First-principles data

Crystal & Case & Method & Remark & Result \\
\hline
AlN(0001), with OH on three in four of the top Al atoms and H2O on the rest & Si atom (bonded to 2 H and 2 Cl, and to O of the surface) of intact adsorbed SiH2Cl2, coverage 1.00 per nm² & HSE06 ΔSCF on r²SCAN+rVV10 geometries & not checked against measurements; the slab has an unscreened polarization field; the surface is metastable, as it has a lower form; at best metastable, as a reacted form is lower; a bond of the surface opens & E_B(Si 2p3/2) − E_B(Si 2p3/2, Si bonded to 2 H and 2 Cl in SiH2Cl2 gas) -2.45 eV \\
bare Ge(100), with buckled dimers (p(2×2)) & Si atom (in I2Si; bonded to 2 I, and to Ge of the surface) of reacted SiI4 (split into I2Si (on Ge) and 2 × I (on Ge)), coverage 0.78 per nm² & PBEsol ΔSCF on r²SCAN+rVV10 geometries & not checked against measurements; other products may be lower & ΔBE(Si 2p3/2) vs. gas-phase SiI4 (reference Si bonded to 4 I) -3.38 eV \\
fluorinated wurtzite ZnO(0001), with 5.6 bridging F per nm² & Si atom (in C3H9Si; bonded to 3 C, and to F of the surface) of reacted SiMe3Cl (split into C3H9FSi (with F from the slab, with no bond to the surface) and Cl (on Zn)), coverage 0.92 per nm² & r²SCAN ΔSCF on r²SCAN+rVV10 geometries & not checked against measurements; the slab has an unscreened polarization field; other products may be lower & Si 2p3/2 binding energy shift relative to Si bonded to 3 C and one Cl in gas-phase SiMe3Cl 0.17 eV; initial state contribution to the Si 2p3/2 XPS shift relative to Si bonded to 3 C and Cl in SiMe3Cl vapour 0.88 eV; ΔE_FS(Si 2p3/2) relative to Si bonded to 3 C and Cl in gaseous SiMe3Cl -0.71 eV \\
clean Cu(111) surface & Si atom (bonded to 3 H and N, and to 2 Cu of the surface) of intact adsorbed SiH3(NEt2), coverage 1.14 per nm² & r²SCAN ΔSCF on r²SCAN+rVV10 geometries & not checked against measurements & core-level Si 2p3/2 binding-energy shift (relative to Si bonded to 3 H and N in gaseous SiH3(NEt2), after adding the adsorbate-free surface's work function) -1.11 eV; initial-state part of the Si 2p3/2 shift (relative to Si bonded to 3 H and N in gaseous SiH3(NEt2), after adding the adsorbate-free surface's work function) 2.05 eV; final-state (screening) part of the Si 2p3/2 shift (relative to Si bonded to 3 H and N in gaseous SiH3(NEt2), after adding the adsorbate-free surface's work function) -3.16 eV \\